crystal & space group & case & functional & remark & spin-spin contribution to the zero-field splitting D [MHz] & spin-spin ZFS parameter abs(E_SS) [MHz] \\
\hline
monoclinic ZrO2 & P21/c & C on O's site, charge +2, spin 1, on the O site with 3 Zr at a mean 2.09 Å, about C1 symmetry & r2SCAN on HSE06 geometries & such values missed their lab check; this charge is never the stable one; the ground state is unsure; not corrected for spin contamination; values under 150 MHz may be the supercell's & 17012 & 113 \\
4H-silicon carbide & - & C_Si–V_Si, 4H phase, S = 3/2 center at the Si h site and Si k site, net charge -1 e, local symmetry close to Cs & r2SCAN on HSE06 geometries & such values missed their lab check; not corrected for spin contamination; values under 150 MHz may be the supercell's; D's sign means little & 418 & 136 \\
wurtzite AlN & P63mc & C on N's site, charge +1, spin 1, about C1 symmetry & HSE & such values missed their lab check; not corrected for spin contamination; values under 150 MHz may be the supercell's & 15548 & 76 \\
diamond cubic Si & Fd-3m & vacancy of Si next to interstitial F, charge -1, spin 1, about C3v symmetry & PBEsol on HSE06 geometries & such values missed their lab check; not corrected for spin contamination & 456 & 0.00 \\
α-quartz silicon dioxide & P3221 & B_Si–C_O, Q = -1, S = 1, ~C1 & DD-PBE0 on HSE06 geometries & such values missed their lab check; not corrected for spin contamination & 24129 & 176 \\
GaP (gallium(III) phosphide) & - & V_Ga–V_P, +2 charge state, spin-1, near-Cs symmetry & HSE & such values missed their lab check; not corrected for spin contamination; values under 150 MHz may be the supercell's & 832 & 122 \\
bixbyite indium(III) oxide & Ia-3 & Mg_In–V_In, charge 0, spin 1, on the In site with 6 O at a mean 2.18 Å and the In site with 6 O at a mean 2.19 Å, about C1 symmetry & r2SCAN on HSE06 geometries & such values missed their lab check; not corrected for spin contamination & 51960 & 374 \\
rutile stannic oxide & - & point defect N_O, +1 charge state, spin-1, near-Cs symmetry & DD-PBE0 on HSE06 geometries & such values missed their lab check; this charge is never the stable one; not corrected for spin contamination & 41740 & 490 \\
C (carbon) & Fd-3m & O_C–V_C, -2 charge state, spin-1, near-Cs symmetry & HSE & such values missed their lab check; not corrected for spin contamination & 3348 & 219 \\
InGaZnO4 (IGZO) & P2/m & point defect N_O, Ga/Zn row ordering, q = +1, S = 1, O site with 2 Ga + 2 Zn neighbors, mean bond length 1.99 Å, near-Cs symmetry & DD-PBE0 on HSE06 geometries & such values missed their lab check; this charge is never the stable one; not corrected for spin contamination & 36472 & 783 \\
GaN (gallium(III) nitride) & - & point defect N_i, +1 charge state, spin-1, near-Cs symmetry & r2SCAN on HSE06 geometries & such values missed their lab check; not corrected for spin contamination; values under 150 MHz may be the supercell's & 17597 & 58 \\
zinc-blende boron nitride & - & point defect N_i, +1 charge state, S = 1, approximate D2d symmetry & r2SCAN on HSE06 geometries & such values missed their lab check; not corrected for spin contamination & 8450 & 0.00 \\